C interstitial at the (011) twin boundary of MnP-type NiSi, 1.51 solute atoms per nm²; RPBE (remark: not checked against measurements); energy of segregation from the same kind of site in bulk NiSi to the most stable site (negative if bound): -0.59 eV